r²SCAN + one-dimensional multiphonon theory with HSE06 coupling predicts that Rh on Hf's site in monoclinic HfO2 [P21/c] (net spin 1 μB at charge -2 and 0 μB at charge -3, in a metastable form at charge -3) (remark: a lower electronic state was found; one vibration describes it poorly; depends on where the coupling is taken; such values missed their lab check badly, and real capture can be far faster) has an electron capture cross section by direct multiphonon emission at 300 K for the defect in charge state -2 of 1.6e-22 cm².